| formula | space group | case | method | result |
|---|---|---|---|---|
| BaSr2(PO4)2 | R3m | - | HSE06 | volume 14 Å³ per atom |
| MgTlAs | P4/nmm | - | optB86b-vdW | volume 25 Å³ per atom |
| (1 0 2)-oriented BeGa2S4 surface | I-42m | - | PBEsol | surface energy 0.7 J/m² |
| zeta′-Ag2Ga | - | - | r²SCAN | volume 17 Å³ per atom |
| YAgBi2 | P4/nmm | - | r2SCAN+rVV10 | net moment 0.0 μB per atom |
| BaAl2Sb2O7 | R32 | - | r2SCAN+rVV10 | bulk modulus 64 GPa |
| Rb2US4 | I4/mmm | interstitial F | the study of a defect (r2SCAN+rVV10, against HSE06's band edges) | defect's formation energy in mid-gap, under the growth that favours it 0.86 eV; interstitial's formation energy in mid-gap, from its element -2.98 eV |
| (1 1 1)-oriented VNi6Al surface | Fm-3m | slab: large | r²SCAN | adsorption energy of H by r2SCAN -0.896 eV; adsorption energy of CO by r2SCAN -2.21 eV; adsorption energy of H less that of CO by r2SCAN 1.32 eV |